First-principles data

Formula, Functional, Shortest Hf–N bond length between adsorbate and surface [Å], d_min(Hf_ads-Hf_surf) [Å], Shortest C–Hf bond length between adsorbate and surface [Å], Shortest H–Hf bond length between adsorbate and surface [Å], Shortest O–Hf bond length between adsorbate and surface [Å], Longest Hf-C bond length in the adsorbate [Å]
Hf(CH3O)(MeCp)2 adsorbed on Hf/N-terminated HfN(100), rev-vdW-DF2, 2.39, 3.36, 2.60, 2.23, 2.12, 2.68